compound & symmetry & theory & result \\
\hline
Ga$_{2}$Ge$_{2}$O$_{7}$ & No. 14 & HSE06 & calculated band gap 4.55 eV \\
delafossite copper(I) ferrite & - & r2SCAN+U with independent particles and r2SCAN+U's gap & electronic permittivity by independent particles 6.75; absorption coefficient at 589 nm 9.93 per μm \\
MgP$_{2}$ & No. 33 & HSE06 & calculated band gap 2.05 eV \\
Ag$_{2}$CdSeSiTe$_{3}$ & No. 8 & DD-RSH-CAM with spin-orbit coupling & calculated excess of the least direct gap over the band gap by DD-RSH-CAM 0.00 eV \\
Li3VS4 & P-43m & r2SCAN & lattice thermal conductivity in its best direction at 300 K by the Boltzmann equation in r2SCAN 2.53 W/(m K) \\
Co$_{2}$CuNi$_{2}$ & No. 164 & r2SCAN & shear modulus 95 GPa; Young's modulus 248 GPa \\
K4ZnW3O12 & P-1 & HSE06 & net moment 0.00 μB/atom \\
C$_{5}$Ca$_{4}$Ni$_{2}$Ru & No. 5 & PBEsol & resistivity at 300 K of a square wire 8 nm wide 48.3 μΩ cm \\
PSi$_{2}$Sr$_{5}$ & No. 140 & r2SCAN & density 3.53 g/cm³; energy above competing phases 31 meV/atom; cohesive energy 3.40 eV/atom; states at Fermi level 0.03 per eV per atom \\
B$_{2}$TcTi & No. 62 & anisotropic Eliashberg theory in r2SCAN & superconducting temperature by anisotropic Eliashberg theory in r2SCAN 1.9 K \\
Ir$_{4}$La$_{3}$Mg$_{7}$ & No. 12 & r2SCAN & bulk modulus 76 GPa \\
Li$_{2}$PbF$_{6}$ (lithium hexafluoroplumbate(IV)) & No. 162 & PBE0 & calculated least direct gap 6.42 eV; density 5.40 g/cm³; energy above competing phases -39 meV/atom \\
spinel zinc indate & No. 227 & r2SCAN0, of the electrons alone, at long wavelengths & birefringence 0.000; refractive index 1.922 \\
CuHf$_{4}$Si$_{4}$ & No. 12 & r2SCAN & bulk modulus 162 GPa \\
MnO$_{6}$PtSe & No. 163 & r2SCAN+U & shear modulus 70 GPa; Young's modulus 181 GPa \\
kappa-phase FeW$_{4}$Zr$_{9}$ & - & r2SCAN & bulk modulus 130 GPa \\